DFT results

IrO2 in P42/mnm, rutile-type structure, in tension along [110], other stresses relaxed by r2SCAN (remark: past the first instability in r2SCAN) → minimum phonon frequency over q-points commensurate with a small supercell at a tensile strain of 15% (excluding acoustic modes at Γ, imaginary given as negative) -1.68 THz
Rh in Fm-3m, under a constant hydrostatic pressure of 4 GPa, in tension along [111], other stresses relaxed, stress and strain counted from the hydrostatic state by r2SCAN (remark: run without spin, though a magnetic state lies lower at the highest stress; past the first instability in r2SCAN) → minimum phonon frequency over q-points commensurate with a small supercell at a tensile strain of 10% (excluding acoustic modes at Γ, imaginary given as negative) -1.13 THz, minimum phonon frequency over q-points commensurate with a small supercell at a tensile strain of 17.5% (excluding acoustic modes at Γ, imaginary given as negative) -3.35 THz